Calculated properties

| Formula | Symmetry | Method | Remark | Enthalpy of formation [eV per atom] | experiment |
|---|---|---|---|---|---|
| Ta5C6 | P63/mcm | LDA | doubtful: it includes the strain energy of another functional's geometry | -0.23 | - |
| TiPtSi2 | Pmmm | PBE | doubtful: it includes the strain energy of another functional's geometry | -0.58 | - |
| ZnSiO3 | R3m | SevenNet-l3i5+D3(BJ) (machine-learned potential) | - | -1.67 | ZnSiO3 (phase not stated): formation enthalpy -1260 kJ/mol (298 K) |
| Au4SrP2 | R-3m | LDA | - | -0.31 | - |
| BaCoPtGa2 | P21/c | PBE | - | -0.51 | - |
| Pb3ZrTi2O9 | Cmmm | PBE | doubtful: it includes the strain energy of another functional's geometry | -2.31 | - |
| ZrNbN2 | P4/mmm | PET-OMAD-S (machine-learned potential) | - | -1.56 | - |
| TbPrCr7P4 | Pmn21 | PBE | - | -0.53 | - |
| Ba2TiSnSe6 | P4/mmm | PBEsol | - | -1.13 | - |
| SnPb8Si | Cm | PBE | - | 0.25 | - |
| GePb8C | Imm2 | PBEsol | doubtful: it includes the strain energy of another functional's geometry | 0.67 | - |
| Mo4SeTe7 | Pm | optB88-vdW | doubtful: it includes the strain energy of another functional's geometry | -0.25 | - |
| GeSi4 | R-3m | PBEsol | - | 0.01 | - |
| MgAg | P3m1 | PBEsol | - | -0.06 | MgAg (Pm-3m): formation enthalpy -37 kJ/mol |
| MgAg4Cd2Sn | R-3m | PBE+D3 | doubtful: it includes the strain energy of another functional's geometry | -0.16 | - |
| La2Ni3Ge5 | Ibam | PBE | - | -0.68 | - |